Crystal	Symmetry	System	Theory	Computed minimum direct band gap [eV]	lab value
ZnF2	P42/mnm	on the lattice of MgF2	PBEsol	3.419	unstrained ZnF2 (P42/mnm): band gap 7.0 eV
BaTiO3	Amm2	+1.5% shear strain between [001] and [010]	PBEsol+SOC	2.606	unstrained BaTiO3 (P4mm): smallest direct gap 3.05 eV (298 K, optical absorption)
half-Heusler TiCoSb	F-43m	-	sX-LDA	1.870	-
AgAlTe2	P42/m	-	HSE06	3.199	AgAlTe2 (I-42d): band gap 2.27 eV
tetragonal Cs$_{2}$CdH$_{4}$ (cesium cadmium hydride)	I4/mmm, no. 139	-	HSE06	3.003	-
Ga2SiSe	I-42d	-1% biaxial strain in the (100) plane	r2SCAN0	2.763	-
BeHg3TeS3	R3m	-1.6% uniaxial strain along [1-100]	r2SCAN+rVV10	0.726	-
tetragonal cadmium silicon phosphide	I$\bar{4}$2d, no. 122	+3.6% uniaxial strain along [110], other dimensions held	PBEsol	1.150	unstrained CdSiP2 (chalcopyrite, I-42d): smallest direct gap 2.65 eV (293 K, thermoreflectance)